Simulation summary

CTe<sub>2</sub> in No. 62 was studied in HSE06+D3, where its volume equals 38 Å³/atom.